Task: estimate the BEEF-vdW on rescaled rev-vdW-DF2 geometries result for inward diffusion of F at γ-TiAl(110) terminated by Al (indices of the four-atom cell, the most weakly bound atom of an adsorbed layer of 4.4 F atoms/nm² (3 per cell), with the others left on the surface, from its most stable site on the surface to that up to 2.15 Å deep) (remark: not checked against measurements; the saddle leads to a state with another adatom moved).
Answer: overall energy barrier without zero-point correction 2.61 eV

Q: What does DD-PBE0 on HSE06 geometries give for the Zn$_\text{Al}$–Li$_\text{Al}$ complex in wurtzite AlN (charge -1, spin 1, about Cs symmetry, nucleus: Al with 4 N at 1.86 to 1.91 Å, 4.63 Å from the atom with the most spin, mean of 4 alike) (remark: the isotropic part lacks core polarization)?
A: The ²⁷Al Fermi contact coupling A$_{iso}$ is -14.0 MHz and the ²⁷Al anisotropic hyperfine constant b (A∥ = a + 2b) is 0.54 MHz.

Task: estimate the HSE06 hybrid DFT result for Sr on Ga's site in ZnInGaO4 (R3m) (ordered model, charge -1) (remark: its small supercell probably lowers the symmetry).
Answer: Sr–O distance to the 3 nearest O neighbors 2.24 Å, stretching force constant between strontium and each of its 3 nearest oxygen atoms 8.7 eV/Å², interatomic distance r(Sr–O) to the 4th closest O atom 2.29 Å, spring constant along the line from strontium to the 4th closest oxygen atom 6.5 eV/Å², interatomic distance r(Sr–O) to the 5th closest O atom 2.35 Å and spring constant along the line from strontium to the 5th closest oxygen atom 5.0 eV/Å²

Q: What does r2SCAN on r2SCAN+rVV10 geometries give for an S atom (in SH; bonded to H, and to Ga of the surface) of the adsorbed product of the step H2S → SH* + H* (H2S dissociates at a bond to H) on clean GaAs(110) surface (at a coverage of 0.74/nm²) (remark: the product may have lower forms)?
A: The ground-state Bader charge of S is -0.46 e, the final-state Bader charge of S, including the core-hole charge is -0.28 e and the extra electrons in the adsorbate's Bader volumes with the core hole relative to the ground state (overestimate of charge transfer) is 0.45.